| Crystal | Case | Method | Remark | Energy of the unreacted molecule adjacent to the bond vs. the isolated molecule and guest-free glass [eV] |
|---|---|---|---|---|
| a-SiCN:H (39 at.% H, Si₃₆N₂₂C₂₈H₅₄) | reaction Si-C + H2O → Si-OH + H-C of one molecule with one Si-C bond, at one 1.92 Å Si–C linkage selected for a low-energy saddle point, target Si bonded to 2 N and 2 C, leaving C to 1 H and 3 Si, with Si–C–X angles of 93°, 102° and 146° | rev-vdW-DF2 on r²SCAN+rVV10 geometries | not checked against measurements; the glass is a bond-switching model | -0.40 |